{"formula": "rhombohedral Sc2MgO", "sg": "R-3m, No. 166", "xc": "r2SCAN", "crystallographic density Dx [g/cc]": 3.13, "ΔE vs. competing phases [meV/atom]": 60, "E_coh per atom [eV atom⁻¹]": 4.73, "density of states at the Fermi level [per eV per atom]": 0.63}
{"formula": "tetragonal Ta2VRe2", "sg": "I4mm, No. 107", "xc": "the Boltzmann equation for a metal (on r2SCAN's electron-phonon coupling, with PBEsol's spin-orbit correction)", "electron MFP at 300 K (r²SCAN, incl. SOC correction if any) [nm]": 35.5, "resistivity due to phonon scattering at 300 K, calculated with the r2SCAN functional and any correction for spin-orbit interaction [micro-ohm cm]": 4.98, "300 K resistivity of 8-nm-wide square nanowires from r2SCAN, corrected for spin-orbit interaction where applicable [micro-ohm cm]": 24.5, "τ_Drude (300 K, r2SCAN, SOC-corrected where applicable) [fs]": 44.5, "ratio of the largest to the smallest principal resistivity": 1.72, "phonon-limited electrical resistivity at 300 K in the lowest-resistivity direction [micro-ohm cm]": 4.28}